Simulation summary

crystal  space group  functional  enthalpy of mixing ΔH_mix from the R3c end members BiAlO₃ and BiLaO₃ [meV atom⁻¹]
Bi2LaAlO6  R3  HSE06  122.8